- Ti<sub>3</sub>Pt<sub>25</sub> in P2/m: r2SCAN meta-GGA enthalpy of formation -0.43 eV/atom
- Rh<sub>4</sub>Ge<sub>3</sub>Bi in R3: r2SCAN+rVV10 enthalpy of formation -0.31 eV/atom
- CsVF3 in R-3m: r2SCAN+U enthalpy of formation -3.04 eV/atom
- TaTe<sub>4</sub> in P4/ncc: r2SCAN+rVV10 enthalpy of formation -0.30 eV/atom